First-principles data

Calculations on Be on B's site next to a vacancy of N in h-BN (space group P63/mmc) (at the measured lattice, charge +1, spin 1/2, about Cs symmetry, nucleus: B with 3 N at 1.42 to 1.45 Å, 2.53 Å from the atom with the most spin) with DFT-HSE06 (remark: this charge is never the stable one; in a test radical the isotropic part was over 25% off the all-electron value) yield an a_iso(¹¹B) of 25.3 MHz and an axial part b of the boron-11 hyperfine tensor (where A∥ = a + 2b) of 1.58 MHz.